Within r²SCAN, HoNi2P2 (I4/mmm) is found to have a mass per unit volume of 8.32 g/cm³, a decomposition energy (negative if stable) of -7 meV/atom and a density of states at the Fermi level of 0.29 per eV per atom.
the type-B CoSi2/Si interface with 2/3 ML P in plane 2 and a doping concentration of 3 × 10²⁰ cm⁻³ was studied in PBEsol interface lineup with HSE06 bulk band edges including spin-orbit coupling, where its electron barrier Φe equals 0.279 eV.
K2GeTeO6 (R3) was studied in r²SCAN, where its net magnetic moment μ equals 0.0 Bohr magnetons per atom.
PrRh6Ge4 (P-6m2) was studied in r²SCAN (remark: 4f moments left out), where its net magnetic moment μ equals 0.0 Bohr magnetons per atom.
Within r²SCAN, CaThGe3 (P-4m2) is found to have a net magnetic moment μ of 0.0 Bohr magnetons per atom.
TiMo2AlC2 MAX phase was studied in r²SCAN, where its formation energy equals -0.5 eV per atom.
PbGe13O28 (Cmmm) was studied in r²SCAN+rVV10, where its mass per unit volume equals 6.62 g/cm³, its decomposition energy (negative if stable) equals 30 meV/atom and its atomisation energy per atom equals 5.04 eV per atom.
Ni Σ5(100) twist with two S was studied in our DFT code (PBE), where its grain boundary energy per unit area equals -0.582 J/m2, its grain boundary segregation energy equals -1.63 eV per solute and its embrittling potency equals 1.68 eV per solute.
GaSb doped to 10^19.33 cm⁻³ with beryllium and grown at 550 °C with the anion chemical potential a fraction 1 of the way from the anion-poor to the anion-rich limit was studied in VASP (PBEsol with hybrid band edges), where its log10 of the hole concentration in cm⁻³ equals 19.33, its log10 of the compensating charge concentration in cm⁻³ equals 15.66 and its supersaturation in energy terms equals -0.238 eV.
Within r²SCAN, NaLiAu (Pnma) is found to have a mass per unit volume of 6.13 g/cm³, a decomposition energy (negative if stable) of 43 meV/atom, an atomisation energy per atom of 2.36 eV per atom and a density of states at the Fermi level of 0.27 per eV per atom.
Within r²SCAN, NaLu3O5 (C2/m) is found to have a mass per unit volume of 8.16 g/cm³ and an atomisation energy per atom of 6.50 eV per atom.
Rb2Na2In2O3 (P-1) was studied in optB86b-vdW, where its formation energy equals -1.2 eV per atom.